Calculated properties

copper tin arsenide (CuSn2As3) [Cc] | DFT (PBEsol) | theoretical band gap 0.00 eV
LiIBr2 [R-3m] | r2SCAN meta-GGA | theoretical band gap 0.98 eV